DFT results

1. trigonal SbS (space group P-3m1, #164), tellurium-for-antimony substitution (Te_{Sb}) (site 2 of 3), substituted fraction x = 1/18: r2SCAN+D3(BJ) (remark: doubtful: the cells may differ in a second way, such as a distortion that only some of them made, so their differences needn't come from the stated change) lattice constant a 4.004 Å, lattice constant c 22.61 Å, change in volume per atom 2.320 %